solid Mg4(OiPr)4(Me)4, molecular crystal, space group P2/c, 2 formula units per primitive cell
functional: rev-vdW-DF2
minimum intermolecular Mg–C distance: 3.60 angstrom